DFT results

Within DFT (PBEsol), Ta3Nb2VN6 in P-6 (+0.5% uniaxial strain along [0001]) is found to have a DOS within ~0.4 eV of EF of 0.166 states/eV per atom, a strain energy of 0.519 meV/atom and a σ_uniaxial (tensile > 0) of 2.939 GPa. Within DFT (PBE), CoNi3Si8 in #65 is found to have a DOS within ~0.4 eV of EF of 0.223 states/eV per atom.